{"formula": "rhombohedral Y3ScO6", "sg": "R-3", "case": "at 8 GPa", "xc": "HSE06+BSE", "electron–hole binding energy of the lowest direct excitonic state [eV]": 0.774, "index of refraction n at a wavelength of 589 nm accounting for electron-hole attraction": 2.063}
{"formula": "NbMnIn", "sg": "P63/mmc", "xc": "DFT (LDA)", "density of states within about 0.2 eV of the Fermi energy [states/eV per atom]": 0.775, "Voigt–Reuss–Hill shear modulus [GPa]": 51.60, "VRH Young's modulus [GPa]": 139.4, "elastic tensor component C11 [GPa]": 231.3, "elastic tensor component C12 [GPa]": 160.6, "elastic tensor component C13 [GPa]": 76.87}